reaction Al(CH3)(Cp)* → Al(CH3)* + (Cp)* on Al-terminated RuAl(100) by r²SCAN+rVV10//rev-vdW-DF2 (remark: this method puts whole depositions too far uphill) => Δ<sub>r</sub>E for separately adsorbed species 0.59 eV